First-principles data

Within r2SCAN+SOC, TaMo6 (space group Fmmm) (remark: doubtful: it includes the strain energy of another functional's geometry) is found to have an energy relative to the I4/mmm structure of 37.70 meV/atom.

Within HSE12s, CaNi2Sb2 (space group P4/nmm, no. 129) (remark: doubtful: it includes the strain energy of another functional's geometry) is found to have an energy relative to the I4/mmm structure of -3.64 meV/atom.

PdCu2Si (space group Amm2, no. 38) was studied in WC (remark: doubtful: it includes the strain energy of another functional's geometry), where its energy relative to the I4/mmm structure equals 20.85 meV/atom.

Within AM05, Ag2Cu5 (space group R-3m, no. 166) (remark: doubtful: it includes the strain energy of another functional's geometry) is found to have an energy relative to the I4/mmm structure of 40.97 meV/atom.

Within WC, fcc In (remark: doubtful: it includes the strain energy of another functional's geometry) is found to have an energy relative to the I4/mmm structure of -0.050 meV/atom.

GaSe (space group Fm-3m) was studied in M06-SX (remark: doubtful: it includes the strain energy of another functional's geometry), where its energy relative to the I4/mmm structure equals 77.40 meV/atom.

Within DFT (LDA), WZnAl2 (space group I-4m2, no. 119) (remark: doubtful: it includes the strain energy of another functional's geometry) is found to have an energy relative to the I4/mmm structure of 26.80 meV/atom.

Within DFT (LDA), fcc Sn (remark: doubtful: the k-mesh, or the interpolation on it, may be too coarse) is found to have an energy relative to the I4/mmm structure of 16.76 meV/atom.

Ir3Au (space group P4/mmm, no. 123) was studied in RPA@r2SCAN, where its energy relative to the I4/mmm structure equals -142.2 meV/atom.

La2TbAg (space group Imm2, no. 44) was studied in hybrid DFT (HSE06) (remark: not the ground state; doubtful: it includes the strain energy of another functional's geometry), where its energy relative to the I4/mmm structure equals 65.48 meV/atom.

Within AM05, Pd2AgCu3 (space group Fddd, no. 70) (remark: doubtful: it includes the strain energy of another functional's geometry) is found to have an energy relative to the I4/mmm structure of 27.63 meV/atom.

Within GFN1-xTB (tight binding), AgCu8 (space group P-31m, no. 162) is found to have an energy relative to the I4/mmm structure of -22.51 meV/atom.